When the (110) surface plane of zinc-blende Si0.5Ge0.5 [F-43m, cubic] (15.7 Å film, hydrogen-capped) is calculated with DFT (LDA), the electron affinity (EA) is 3.77 eV.

When the (100) surface of B2AlN3 [I-4m2] (8.2 Å film) is calculated with PBE+D3(BJ), the electron affinity (EA) is 3.86 eV.

When the (010) surface plane of monoclinic ordered Cd0.5Zn0.5Se [Cm, monoclinic] (8.3 Å film) is calculated with DFT (PBEsol), the electron affinity (EA) is 4.06 eV.

When the (100) surface of AlGa2P3 [Cmc21] (5.8 Å film) is calculated with PBE0@PBE, the electron affinity (EA) is 3.92 eV.

When the (0001) surface plane of rhombohedral GaInO3 [R-3, rhombohedral] (14.1 Å film) is calculated with vdW-DF-C09, the electron affinity (EA) is 4.57 eV.

We ran DFT (PBE) on the (11-20) surface plane of rhombohedral AlBAs2 [R3m, rhombohedral] (12.8 Å film) and found that its electron affinity (EA) is 4.53 eV.

We ran vdW-DF-cx on the (100) surface plane of tetragonal ZnCd2S2Se [I-4m2, tetragonal] (4.1 Å film) and found that its electron affinity (EA) is 3.51 eV.

We ran PBEsol+U on the (110) surface plane of rutile titanium dioxide (13.0 Å film) and found that its electron affinity (EA) is 4.96 eV. As measured, TiO2 (rutile, P42/mnm) has an electron affinity of 4 eV.